We ran HSE06 on r2SCAN geometries on an O atom (bonded to 1 In, 1 Ga and 2 Zn; 3.05 Å from the defect) at interstitial H (charge -1; as H on metal; nearest metals Zn at 1.7 Å, In at 1.9 Å, Zn at 2.9 Å, In at 2.9 Å and In at 3.4 Å) in low-density amorphous InGaZnO4 (5.53 g/cm³) (remark: such values missed their lab check; a learned potential made the glass; usually not the lowest form at this charge) and found that its nuclear quadrupole coupling constant C_Q of ¹⁷O is -3.42 MHz.